First-principles data

## HfZrO₄ [Pc, No. 7], defect pair of Sc at the Hf position and Ti at the Hf position, polar orthorhombic phase, Hf and Zr in alternate (001) planes, charge 0, spin 1/2, about C1 symmetry, nucleus: Sc with 7 O at 2.10 to 2.32 Å, part of the defect, 2.16 Å from the atom with the most spin
PBEsol on HSE06 geometries results
remark: not checked against measurements; a lower, rearranged state exists; the sign means little, as η is near 1
e²qQ/h of ⁴⁵Sc: -9.92 MHz

## a shorted capacitor of polar (Pca21) HfO2 (001) between Mo(110) electrodes, 8 cation planes thick, bcc Mo strained to fit the film, abrupt single-domain model, polarization counted from cubic fluorite, polarized from bottom to top, with one O moved from the film's outermost layer into the electrode at the top interface, one per 79 Å², neutral cell, planes counted from the interface that the polarization points away from
r2SCAN+rVV10 results
remark: not checked against measurements
DOS at the Fermi level in cation layer 1: 0.10 per eV per cation
DOS at the Fermi level in cation layer 2: 0.0057 per eV per cation
DOS at the Fermi level in cation layer 3: 0.00029 per eV per cation
DOS at the Fermi level in cation layer 4: 2.3e-05 per eV per cation
DOS at the Fermi level in cation layer 5: 5.3e-05 per eV per cation
DOS at the Fermi level in cation layer 6: 0.00072 per eV per cation

## substitutional germanium on an tantalum site in a-Ta₃₉Al₁₄N₄₇, averaged over the different sites
RPBE on r2SCAN geometries results
remark: not checked against measurements; a learned potential made the glass; sites were chosen for an easy hop of the host's atom
binding energy with an adjacent tantalum vacancy, positive when binding is favorable: -0.55 eV
barrier to jump into a neighbouring Ta vacancy: 0.45 eV
ΔE_a vs Ta self-diffusion, vacancy hop (barrier difference − binding): -0.27 eV

## a-InZnO (In:Zn = 1:5), O atom (bonded to 4 Zn at 1.95 to 2.01 Å), quenched sample no. 6, free of defects
r2SCAN results
remark: such values missed their lab check; a learned potential made the glass
nuclear quadrupole coupling constant C_Q of ¹⁷O: 1.39 MHz
η (EFG): 0.60

## rock-salt MgO, Re at the Mg position, charge state +2, S = 3/2, approximately O_h symmetry
r2SCAN on HSE06 geometries results
total spin population on the Mg atoms: 0.04 electrons
total spin population on the O atoms: 0.77 electrons
total spin population on the Re atoms: 2.19 electrons

## F-covered bixbyite In₂O₃(111) with 3.4 F atoms per nm², ligand transfer F* + Al(CH3)3 → CH3* + AlF(CH3)2, which hands CH3 to a top In atom (originally bonded to 3 O and 3 F; already with 1 CH3 in place of as many F), 1.78 nm² surface cell
r2SCAN+rVV10 results
remark: this method missed its lab check on barriers; a higher saddle may lie on the way; other bonds change too; the barrier may be largely the molecule's release from another site
E_TS relative to the separated reactants: -0.40 eV
transition-state energy relative to the adsorbed products: 2.30 eV

## clean Cu(100) surface, band of the antisymmetric C-H stretch of CH3 bonded to N (2 modes per cell) at the reacting site after the step SiMe3(NMe2) → SiMe3* + NMe2*, cell area 1.0 nm²
rev-vdW-DF2 results
remark: such values missed their lab check in r2SCAN+rVV10; the product may have lower forms
harmonic band position averaged over modes with intensities as weights: 2909 cm-1

## exit-channel complex of the gas-phase WOF₄ + TiCl₄ → WOClF₃ + TiCl₃F ligand exchange, spin singlet
PBE0-D3(BJ)//ωB97X-D3(BJ) results
remark: not checked against measurements
relative enthalpy at 298 K (vs. separated reactants): -29.6 kJ mol⁻¹